First-principles data

Compound  Space group  Theory  Longitudinal speed of sound in a polycrystal [km/s]  Transverse speed of sound in a polycrystal [km/s]  Elastic Debye temperature [K]
Mo2CoNiSi2  F-43m  PET-OMat-S (machine-learned potential)  5.720  2.396  331.9
Hf2CoIn  P4/mmm  DFT-PBEsol  3.682  1.595  204.5
CsYbBr3  Pm-3m  MACE-MPA-0 (machine-learned potential)  2.929  1.669  164.3
Fe5Ni7  Cmmm  DFT-r2SCAN  5.726  2.710  407.1
Mn2SbBi  R-3m  DFT-PBEsol  3.382  1.744  209.2
ZrMnRhGe  F-43m  BEEF-vdW  5.590  2.908  392.8
Ir2PtNi  P4/mmm  DFT-PBEsol  5.137  2.747  384.8
CaCrRh2  P4/mmm  DFT-PBEsol  5.069  2.619  347.8